Simulation summary

crystal, symmetry, theory, formation energy [eV per atom]
InPm₂Te, "Cmcm, no. 63", r²SCAN, -1.19
Ba2GeN, Pnma, r²SCAN, -0.69